- SiMe3(NMe2) adsorbed on β-Si3N4(0001) with 6.0 F and 6.0 NH per nm², adsorbed without dissociation, 0.67/nm²: RPA+rSE@PBEsol//r2SCAN+rVV10 (remark: not checked against measurements) adsorption energy, defined as E(adsorbate/surface) − E(surface) − E(free adsorbate) -0.47 eV
- H2S on GaN(10-10) where each outermost Ga holds one NH2 and each outermost N holds one H, adsorbed without dissociation, 1.01/nm²: ωB97M-V//r2SCAN+rVV10 (remark: not checked against measurements) adsorption energy, defined as E(adsorbate/surface) − E(surface) − E(free adsorbate) -0.34 eV
- SiH4 adsorbed on α-quartz SiO2(0001) with 9.7 geminal silanols per nm², coverage 0.70 per nm², intact: r2SCAN+rVV10 (remark: this method missed its lab check) adsorption energy, defined as E(adsorbate/surface) − E(surface) − E(free adsorbate) -0.21 eV
- PH3 adsorbed on Si(111), with one Cl on each top Si atom, coverage 0.87 per nm², intact: ωB97M-V//r2SCAN+rVV10 (remark: not checked against measurements) adsorption energy, defined as E(adsorbate/surface) − E(surface) − E(free adsorbate) -0.16 eV
- HF adsorbed on hydroxylated monoclinic HfO2(-111), with 2.3 terminal OH, 2.3 bridging OH and 2.3 H2O per nm², coverage 0.76 per nm², intact: rev-vdW-DF2//r2SCAN+rVV10 (remark: not checked against measurements; at best metastable, as a reacted form is lower in r2SCAN+rVV10) adsorption energy, defined as E(adsorbate/surface) − E(surface) − E(free adsorbate) -0.77 eV
- fluorinated m-ZrO2(-111) (18.0 F/nm²) with adsorbed SiHCl3, adsorbed without dissociation, 0.75/nm²: r2SCAN+rVV10 (remark: not checked against measurements; the surface is metastable, as it has a lower form) adsorption energy, defined as E(adsorbate/surface) − E(surface) − E(free adsorbate) -0.46 eV
- MoI4/Mo(321) adsorption system: optB88-vdW//rev-vdW-DF2 (remark: the same calculation in rev-vdW-DF2 missed its lab check; some starts fell apart, so it may be short-lived) energy of adsorption (negative = exothermic) -6.70 eV, formation energy referenced to solid Mo and gas-phase HI and H2 -7.97 eV
- CH2CO adsorbed on δ-Ni2Si(100) (b < a < c setting) with Ni termination: rev-vdW-DF2 (remark: this method missed its lab check) energy of adsorption (negative = exothermic) -1.41 eV, energy of formation from CH4(g), H2O(g) and H2(g) 2.45 eV